DFT results

We ran r²SCAN+U on trigonal Sr3ScV2O9 (P-3m1, no. 164) and found that its ε″ (interband, 3 eV) is 4.9 and its ε″ (interband, 5 eV) is 3.6.
When orthorhombic ZrNiB4 (Cmmm, no. 65) is calculated with r2SCAN meta-GGA, the ε″ (interband, 0.5 eV) is 64, the ε″ (interband, 0.75 eV) is 40, the ε″ (interband, 1 eV) is 30, the ε″ (interband, 1.25 eV) is 24, the ε″ (interband, 1.5 eV) is 19 and the ε″ (interband, 2 eV) is 16.